Simulation summary

crystal; system; method; remark; result
In-Zn-O in the amorphous phase (In:Zn at. ratio 5:1); "In atom (bonded to 5 O; to 6 O without the defect; 2.44 Å from the defect) at an O vacancy (charge +2; the missing O was bonded to 3 In; nearest metals In at 2.2 Å, In at 2.4 Å, In at 2.7 Å, Zn at 2.9 Å and In at 3.4 Å)"; HSE06 on r2SCAN geometries; "such values missed their lab check, which had only other elements; a learned potential made the glass"; ¹¹⁵In nuclear quadrupole coupling constant (C_Q) -317 MHz
amorphous InGaZnO_x (In/Ga/Zn molar ratio 3/2/1); In atom (bonded to 6 O at 2.03 to 2.48 Å), defect-free, quenched sample 5; r2SCAN; "such values missed their lab check, which had only other elements; a learned potential made the glass"; "¹¹⁵In nuclear quadrupole coupling constant (C_Q) 299 MHz; electric-field-gradient (EFG) asymmetry η 0.89"
In-Ga-O in the amorphous phase (In:Ga at. ratio 1:2); "In atom (with a share of the trapped electrons; neighbours O at 2.14, 2.23, 2.25 and 2.30 Å; nearest metal Ga at 2.77 Å; 2.23 Å from the defect) at an O vacancy holding one H (charge -1; as H on metal; the missing O was bonded to 3 Ga; nearest metals Ga at 1.6 Å, In at 2.2 Å, Ga at 2.3 Å, Ga at 2.9 Å and Ga at 3.4 Å)"; HSE06 on r2SCAN geometries; "such values missed their lab check, which had only other elements; a learned potential made the glass; metals trap two of the electrons, and in HSE06 such forms are almost never as stable as charge +1"; "¹¹⁵In nuclear quadrupole coupling constant (C_Q) -226 MHz; electric-field-gradient (EFG) asymmetry η 0.59"
In-Ga-O in the amorphous phase (In:Ga at. ratio 1:1); "In atom (bonded to 6 O; 2.48 Å from the defect) at an O vacancy (charge +2; the missing O was bonded to 3 In and 1 Ga; nearest metals In at 2.0 Å, In at 2.1 Å, Ga at 2.3 Å, In at 2.5 Å and Ga at 3.3 Å)"; r2SCAN; "such values missed their lab check, which had only other elements; a learned potential made the glass"; "¹¹⁵In nuclear quadrupole coupling constant (C_Q) -263 MHz; electric-field-gradient (EFG) asymmetry η 0.69"
amorphous InGaZnO_x (In/Ga/Zn molar ratio 4/1/1); "In atom (bonded to 6 O; 3.89 Å from the defect) at an O vacancy with one H 3.2 Å away (charge -1; as H on metal; the missing O was bonded to 2 In, 1 Ga and 1 Zn; the metals nearest to the vacant site are Ga at 1.5 Å, In at 1.9 Å, In at 2.1 Å, Ga at 3.7 Å and In at 3.8 Å)"; LAK on r2SCAN geometries; "such values missed their lab check, which had only other elements; a learned potential made the glass; it may ionize in a larger cell; metals trap two of the electrons, and in HSE06 such forms are almost never as stable as charge +1; includes a lasting rearrangement of the glass"; ¹¹⁵In nuclear quadrupole coupling constant (C_Q) 193 MHz
In-Zn-O in the amorphous phase (In:Zn at. ratio 2:1); "In atom (bonded to 6 O; 3.49 Å from the defect) at an O vacancy with one H 3.3 Å away (charge -1; as H on metal; the missing O was bonded to 3 In and 1 Zn; the metals nearest to the vacant site are In at 1.8 Å, In at 1.9 Å, In at 2.0 Å, In at 3.4 Å and In at 3.5 Å)"; r2SCAN; "such values missed their lab check, which had only other elements; a learned potential made the glass; metals trap two of the electrons, and in HSE06 such forms are almost never as stable as charge +1"; "¹¹⁵In nuclear quadrupole coupling constant (C_Q) 169 MHz; electric-field-gradient (EFG) asymmetry η 0.64"
In-Ga-O in the amorphous phase (In:Ga at. ratio 3:1); "In atom (bonded to 6 O; 3.30 Å from the defect) at an O vacancy (charge +2; the missing O was bonded to 3 In and 1 Ga; nearest metals In at 1.9 Å, In at 2.2 Å, Ga at 2.4 Å, In at 2.6 Å and In at 3.3 Å)"; HSE06 on r2SCAN geometries; "such values missed their lab check, which had only other elements; a learned potential made the glass"; ¹¹⁵In nuclear quadrupole coupling constant (C_Q) 314 MHz
amorphous InGaZnO_x (In/Ga/Zn molar ratio 2/1/3); In atom (bonded to 5 O at 2.02 to 2.24 Å), defect-free, quenched sample 7; r2SCAN; "such values missed their lab check, which had only other elements; a learned potential made the glass; the sign means little, as η is near 1"; "¹¹⁵In nuclear quadrupole coupling constant (C_Q) -238 MHz; electric-field-gradient (EFG) asymmetry η 0.90"
In2O3 (amorphous); "In atom (bonded to 5 O; to 6 O without the defect; 2.81 Å from the defect) at an O vacancy holding one H (charge +1; as H on metal; the missing O was bonded to 4 In; nearest metals In at 2.0 Å, In at 2.3 Å, In at 2.4 Å, In at 2.8 Å and In at 4.0 Å)"; r2SCAN; "such values missed their lab check, which had only other elements; a learned potential made the glass"; "¹¹⁵In nuclear quadrupole coupling constant (C_Q) 314 MHz; electric-field-gradient (EFG) asymmetry η 0.52"
In-Zn-O in the amorphous phase (In:Zn at. ratio 1:1); "In atom (with a share of the trapped electrons; neighbours O at 2.17, 2.18, 2.28, 2.31 and 2.44 Å; nearest metal In at 2.78 Å; 4.45 Å from the defect) at interstitial H (charge -1; as a hydroxyl; nearest metals In at 2.5 Å, In at 2.5 Å, In at 2.7 Å, Zn at 2.8 Å and In at 2.9 Å)"; LAK on r2SCAN geometries; "such values missed their lab check, which had only other elements; a learned potential made the glass; it may ionize in a larger cell; metals trap two of the electrons, and in HSE06 such forms are almost never as stable as charge +1"; "¹¹⁵In nuclear quadrupole coupling constant (C_Q) -253 MHz; electric-field-gradient (EFG) asymmetry η 0.64"
amorphous In-Ga-Zn oxide (In:Ga:Zn = 4:2:3); "In atom (bonded to 5 O; 3.67 Å from the defect) at an O vacancy with one H 3.5 Å away (charge -1; as H on metal; the missing O was bonded to 3 In and 1 Zn; the metals nearest to the vacant site are In at 1.9 Å, In at 2.2 Å, In at 2.2 Å, In at 2.4 Å and Zn at 2.9 Å)"; HSE06 on r2SCAN geometries; "such values missed their lab check, which had only other elements; a learned potential made the glass; it may ionize in a larger cell; metals trap two of the electrons, and in HSE06 such forms are almost never as stable as charge +1"; ¹¹⁵In nuclear quadrupole coupling constant (C_Q) -82 MHz
InGaZnO4 (amorphous); "In atom (bonded to 6 O; 3.77 Å from the defect) at an O vacancy with one H 4.0 Å away (charge -1; as H on metal; the missing O was bonded to 1 In, 1 Ga and 1 Zn; the metals nearest to the vacant site are Ga at 1.4 Å, In at 1.7 Å, Zn at 2.2 Å, Zn at 3.3 Å and In at 3.5 Å)"; r2SCAN; "such values missed their lab check, which had only other elements; a learned potential made the glass; metals trap two of the electrons, and in HSE06 such forms are almost never as stable as charge +1"; "¹¹⁵In nuclear quadrupole coupling constant (C_Q) -260 MHz; electric-field-gradient (EFG) asymmetry η 0.79"
amorphous In-Ga-Zn oxide (In:Ga:Zn = 10:1:1); In atom (bonded to 5 O at 2.09 to 2.18 Å), defect-free, quenched sample 5; r2SCAN; "such values missed their lab check, which had only other elements; a learned potential made the glass"; "¹¹⁵In nuclear quadrupole coupling constant (C_Q) 160 MHz; electric-field-gradient (EFG) asymmetry η 0.37"
amorphous InGaZnO_x (In/Ga/Zn molar ratio 2/1/1); "In atom (bonded to 5 O; to 6 O without the defect; 3.19 Å from the defect) at interstitial H (charge +1; as a hydroxyl; nearest metals Zn at 2.6 Å, In at 2.7 Å, In at 3.0 Å, In at 3.0 Å and In at 3.0 Å)"; HSE06 on r2SCAN geometries; "such values missed their lab check, which had only other elements; a learned potential made the glass; includes a lasting rearrangement of the glass"; ¹¹⁵In nuclear quadrupole coupling constant (C_Q) 273 MHz
amorphous InGaZnO_x (In/Ga/Zn molar ratio 3/1/1); "In atom (bonded to 4 O; to 5 O without the defect; 2.43 Å from the defect) at an O vacancy (charge 0; the missing O was bonded to 4 In; nearest metals In at 1.8 Å, In at 2.1 Å, In at 2.4 Å, In at 2.6 Å and In at 3.8 Å)"; r2SCAN; "such values missed their lab check, which had only other elements; a learned potential made the glass"; "¹¹⁵In nuclear quadrupole coupling constant (C_Q) -320 MHz; electric-field-gradient (EFG) asymmetry η 0.73"
amorphous InGaZnO_x (In/Ga/Zn molar ratio 1/4/1); In atom (bonded to 6 O at 2.11 to 2.28 Å), defect-free, quenched sample 8; r2SCAN; "such values missed their lab check, which had only other elements; a learned potential made the glass; the sign means little, as η is near 1"; "¹¹⁵In nuclear quadrupole coupling constant (C_Q) 154 MHz; electric-field-gradient (EFG) asymmetry η 0.90"
amorphous InGaZnO_x (In/Ga/Zn molar ratio 1/2/1); "In atom (bonded to 6 O; to 5 O without the defect; 3.92 Å from the defect) at an O vacancy with one H 2.3 Å away (charge -1; as H on metal; the missing O was bonded to 1 In, 2 Ga and 1 Zn; the metals nearest to the vacant site are Ga at 1.6 Å, In at 1.7 Å, Ga at 2.5 Å, Zn at 2.6 Å and In at 3.7 Å)"; r2SCAN; "such values missed their lab check, which had only other elements; a learned potential made the glass; metals trap two of the electrons, and in HSE06 such forms are almost never as stable as charge +1"; "¹¹⁵In nuclear quadrupole coupling constant (C_Q) 300 MHz; electric-field-gradient (EFG) asymmetry η 0.54"
amorphous InGaZnO_x (In/Ga/Zn molar ratio 5/1/6); In atom (bonded to 6 O at 2.08 to 2.38 Å), defect-free, quenched sample 5; HSE06 on r2SCAN geometries; "such values missed their lab check, which had only other elements; a learned potential made the glass"; ¹¹⁵In nuclear quadrupole coupling constant (C_Q) 181 MHz
amorphous In-Zn oxide (In:Zn = 1:2); "In atom (bonded to 5 O; 2.93 Å from the defect) at an O vacancy (charge 0; the missing O was bonded to 1 In and 3 Zn; nearest metals Zn at 1.5 Å, Zn at 1.7 Å, Zn at 1.8 Å, In at 2.8 Å and In at 2.9 Å)"; r2SCAN; "such values missed their lab check, which had only other elements; a learned potential made the glass"; "¹¹⁵In nuclear quadrupole coupling constant (C_Q) 141 MHz; electric-field-gradient (EFG) asymmetry η 0.20"
In-Ga-O in the amorphous phase (In:Ga at. ratio 1:5); "In atom (bonded to 4 O; 3.30 Å from the defect) at interstitial H (charge -1; as a hydroxyl; nearest metals Ga at 2.5 Å, Ga at 2.5 Å, Ga at 2.6 Å, Ga at 2.6 Å and Ga at 2.9 Å)"; r2SCAN; "such values missed their lab check, which had only other elements; a learned potential made the glass; metals trap two of the electrons, and in HSE06 such forms are almost never as stable as charge +1; includes a lasting rearrangement of the glass"; "¹¹⁵In nuclear quadrupole coupling constant (C_Q) -229 MHz; electric-field-gradient (EFG) asymmetry η 0.53"
In-Zn-O in the amorphous phase (In:Zn at. ratio 1:3); "In atom (bonded to 6 O and 1 H; to 6 O without the defect; 1.86 Å from the defect) at interstitial H (charge -1; as H on metal; nearest metals Zn at 1.7 Å, In at 1.9 Å, Zn at 2.2 Å, In at 2.5 Å and Zn at 2.9 Å)"; HSE06 on r2SCAN geometries; "such values missed their lab check, which had only other elements; a learned potential made the glass; usually not the lowest form at this charge"; ¹¹⁵In nuclear quadrupole coupling constant (C_Q) 216 MHz
amorphous InGaZnO_x (In/Ga/Zn molar ratio 1/3/6); In atom (bonded to 6 O at 2.12 to 2.24 Å), defect-free, quenched sample 5; HSE06 on r2SCAN geometries; "such values missed their lab check, which had only other elements; a learned potential made the glass"; ¹¹⁵In nuclear quadrupole coupling constant (C_Q) -102 MHz
amorphous InGaZnO_x (In/Ga/Zn molar ratio 2/3/1); "In atom (bonded to 6 O; 3.45 Å from the defect) at an O vacancy with one H 2.6 Å away (charge -1; as H on metal; the missing O was bonded to 3 In; the metals nearest to the vacant site are In at 1.5 Å, In at 2.0 Å, In at 2.3 Å, Ga at 3.1 Å and Zn at 3.2 Å)"; LAK on r2SCAN geometries; "such values missed their lab check, which had only other elements; a learned potential made the glass; metals trap two of the electrons, and in HSE06 such forms are almost never as stable as charge +1"; ¹¹⁵In nuclear quadrupole coupling constant (C_Q) 251 MHz
In-Zn-O in the amorphous phase (In:Zn at. ratio 1:5); "In atom (with a share of the trapped electrons; neighbours O at 2.13, 2.20, 2.24, 2.39 and 2.42 Å; nearest metal Zn at 2.60 Å; 3.0 Å from the defect) at interstitial H (charge -1; as a hydroxyl; nearest metals Zn at 2.5 Å, Zn at 2.5 Å, Zn at 2.6 Å, Zn at 2.7 Å and In at 2.9 Å)"; LAK on r2SCAN geometries; "such values missed their lab check, which had only other elements; a learned potential made the glass; it may ionize in a larger cell; metals trap two of the electrons, and in HSE06 such forms are almost never as stable as charge +1; includes a lasting rearrangement of the glass"; "¹¹⁵In nuclear quadrupole coupling constant (C_Q) -245 MHz; electric-field-gradient (EFG) asymmetry η 0.34"
amorphous InGaZnO_x (In/Ga/Zn molar ratio 3/1/2); "In atom (bonded to 5 O; 3.97 Å from the defect) at an O vacancy holding two H (charge 0; as two H on metals; the missing O was bonded to 4 In; nearest metals In at 2.1 Å, In at 2.2 Å, In at 2.5 Å, In at 2.5 Å and Ga at 3.6 Å)"; LAK on r2SCAN geometries; "such values missed their lab check, which had only other elements; a learned potential made the glass"; ¹¹⁵In nuclear quadrupole coupling constant (C_Q) -208 MHz
amorphous In-Ga-Zn oxide (In:Ga:Zn = 1:1:2); "In atom (bonded to 4 O; to 5 O without the defect; 2.28 Å from the defect) at an O vacancy (charge +2; the missing O was bonded to 2 In and 1 Ga; nearest metals In at 2.3 Å, In at 2.3 Å, Ga at 3.2 Å, Ga at 3.3 Å and Ga at 3.3 Å)"; LAK on r2SCAN geometries; "such values missed their lab check, which had only other elements; a learned potential made the glass; includes a lasting rearrangement of the glass"; ¹¹⁵In nuclear quadrupole coupling constant (C_Q) -233 MHz
amorphous In-Ga-Zn oxide (In:Ga:Zn = 2:1:2); "In atom (bonded to 6 O; 2.63 Å from the defect) at interstitial H (charge -1; as a hydroxyl; nearest metals Ga at 2.3 Å, Ga at 2.5 Å, Ga at 2.6 Å, Zn at 2.6 Å and In at 2.6 Å)"; r2SCAN; "such values missed their lab check, which had only other elements; a learned potential made the glass; metals trap two of the electrons, and in HSE06 such forms are almost never as stable as charge +1; includes a lasting rearrangement of the glass"; "¹¹⁵In nuclear quadrupole coupling constant (C_Q) 207 MHz; electric-field-gradient (EFG) asymmetry η 0.52"
amorphous InGaZnO_x (In/Ga/Zn molar ratio 5/1/3); "In atom (bonded to 5 O; 3.42 Å from the defect) at two interstitial H from a split H2 (charge 0; as one H on metal and a hydroxyl; the metals nearest to either H are Zn at 1.7 Å, Zn at 2.0 Å, In at 2.5 Å, In at 2.6 Å and In at 2.6 Å)"; LAK on r2SCAN geometries; "such values missed their lab check, which had only other elements; a learned potential made the glass"; ¹¹⁵In nuclear quadrupole coupling constant (C_Q) -332 MHz